Simulation summary

* CrPS<sub>3</sub>Te in C2/m: rVV10 (remark: without LO-TO splitting) ω<sub>max</sub>(Γ) 538 cm^-1